Simulation summary

compound  space group  case  theory  remark  result
4H-silicon carbide  -  silicon-site beryllium neighboring a fluorine interstitial defect, 4H polytype, charge 0, spin 1/2, on the hexagonal site of Si, about Cs symmetry, nucleus: F with 1 C at 1.48 Å and 1 Be at 1.52 Å, part of the defect, 2.29 Å from the atom with the most spin  HSE06  -  ∫(ρ↑ − ρ↓) dV over the atom's Voronoi cell 0.034 electrons; PAW-sphere s spin population of the atom 0.005 electrons; p contribution to the site's PAW-sphere spin magnetisation 0.014 electrons
monoclinic hafnium oxide  -  oxygen-site fluorine neighboring hafnium-site titanium, charge 0, spin 1/2, on the O site with 3 Hf at a mean 2.08 Å, about C1 symmetry, nucleus: Hf with 7 O at 2.06 to 2.26 Å, 3.33 Å from the atom with the most spin  r²SCAN on HSE06 geometries  -  ∫(ρ↑ − ρ↓) dV over the atom's Voronoi cell 0.002 electrons
cubic gallium phosphide  -  gallium-site ruthenium, charge -1, spin 1, about C3v symmetry, nucleus: Ga with 4 P at 2.34 to 2.37 Å, 3.85 Å from the atom with the most spin, mean of 6 alike  PBEsol on HSE06 geometries  the ground state is unsure  ∫(ρ↑ − ρ↓) dV over the atom's Voronoi cell 0.032 electrons
zinc blende SiGe  F-43m, No. 216  germanium-site tin neighboring a hydrogen interstitial defect, an ordered alloy, charge 0, spin 1/2, about C3v symmetry, nucleus: Ge with 4 Si at 2.40 Å, 4.04 Å from the atom with the most spin, mean of 3 alike  DD-PBE0 on HSE06 geometries  this charge is never the stable one; sensitive to the k-mesh  ∫(ρ↑ − ρ↓) dV over the atom's Voronoi cell 0.022 electrons
HfSiO4  I41/amd  F on O's site next to Si on Hf's site, charge +2, spin 1/2, about C1 symmetry, nucleus: Si with 5 O at 1.69 to 1.93 Å and 1 Si at 2.52 Å, part of the defect, 3.15 Å from the atom with the most spin  HSE06  -  ∫(ρ↑ − ρ↓) dV over the atom's Voronoi cell -0.002 electrons
hexagonal lanthanum oxide  -  lanthanum-site germanium neighboring lanthanum-site silicon, charge +1, spin 1/2, about C1 symmetry, nucleus: La with 7 O at 2.33 to 2.76 Å, 3.44 Å from the atom with the most spin, mean of 2 alike  r²SCAN on HSE06 geometries  this charge is never the stable one  ∫(ρ↑ − ρ↓) dV over the atom's Voronoi cell 0.003 electrons
HZO (HfZrO4)  Pc, No. 7  hafnium-site gallium neighboring an oxygen-site vacancy, polar orthorhombic phase, Hf and Zr in alternate (001) planes, charge +2, spin 1/2, on the O site with 2 Hf and 1 Zr at a mean 2.11 Å, about C1 symmetry, nucleus: Ga with 5 O at 1.88 to 2.12 Å, part of the defect, 2.01 Å from the atom with the most spin  r²SCAN on HSE06 geometries  -  ∫(ρ↑ − ρ↓) dV over the atom's Voronoi cell -0.010 electrons
wurtzite aluminum nitride  P63mc, No. 186  aluminum-site zirconium neighboring a nitrogen-site vacancy, charge 0, spin 1, about Cs symmetry, nucleus: Zr with 4 N at 2.10 to 2.86 Å, part of the defect and with the most spin  PBEsol on HSE06 geometries  -  ∫(ρ↑ − ρ↓) dV over the atom's Voronoi cell 0.733 electrons
zircon-type ZrSiO4  -  oxygen divacancy, charge +1, spin 1/2, about C2v symmetry, nucleus: Si with 2 O at 1.65 Å, with the most spin  PBEsol on HSE06 geometries  -  ∫(ρ↑ − ρ↓) dV over the atom's Voronoi cell 0.321 electrons
diamond cubic silicon  -  bismuth substitutional neighboring interstitial silicon, charge 0, spin 1/2, about Cs symmetry, nucleus: Si with 4 Si at 2.32 to 2.37 Å, 5.11 Å from the atom with the most spin, mean of 2 alike  DD-PBE0 on HSE06 geometries  -  ∫(ρ↑ − ρ↓) dV over the atom's Voronoi cell 0.025 electrons
diamond (carbon)  -  cobalt substitutional, charge -2, spin 3/2, about Td symmetry, nucleus: C with 3 C at 1.49 Å and 1 Co at 1.78 Å, 1.78 Å from the atom with the most spin, mean of 4 alike  r²SCAN on HSE06 geometries  -  ∫(ρ↑ − ρ↓) dV over the atom's Voronoi cell 0.146 electrons
zinc blende gallium arsenide  F-43m, No. 216  platinum interstitial defect, charge +1, spin 1/2, about C1 symmetry, nucleus: As with 4 Ga at 2.45 to 2.46 Å, 3.77 Å from the atom with the most spin  HSE06  -  ∫(ρ↑ − ρ↓) dV over the atom's Voronoi cell 0.017 electrons; PAW-sphere s spin population of the atom 0.001 electrons; p contribution to the site's PAW-sphere spin magnetisation 0.009 electrons
cubic yttrium oxide  -  hydrogen interstitial defect neighboring interstitial oxygen, charge 0, spin 1/2, about C1 symmetry, nucleus: Y with 6 O at 2.25 to 2.30 Å, 4.18 Å from the atom with the most spin  DD-PBE0 on HSE06 geometries  this charge is never the stable one  ∫(ρ↑ − ρ↓) dV over the atom's Voronoi cell 0.004 electrons
zinc-blende InP  F-43m  vacancy of P next to interstitial H, charge +1, spin 1/2, about Cs symmetry, nucleus: P with 4 In at 2.54 to 2.56 Å, 2.56 Å from the atom with the most spin, mean of 2 alike  PBEsol on HSE06 geometries  this charge is never the stable one  ∫(ρ↑ − ρ↓) dV over the atom's Voronoi cell 0.072 electrons